First-principles data

1. Ru_N in free-standing monolayer h-BN: rev-vdW-DF2 most stable charge with Fermi level in mid gap 0.00 e
2. manganese interstitial embedded in the layer of an unsupported 2H-MoSe₂ monolayer: r2SCAN+rVV10 most stable charge with Fermi level in mid gap 0.00 e
3. vacancy of Sn beside an adatom of H in free-standing monolayer 1T-SnS2: rev-vdW-DF2 most stable charge with Fermi level in mid gap 1 e
4. adjacent Nb-on-Mo and P-on-S substitution pair in suspended monolayer 2H-MoS₂: r2SCAN+rVV10 most stable charge with Fermi level in mid gap -1 e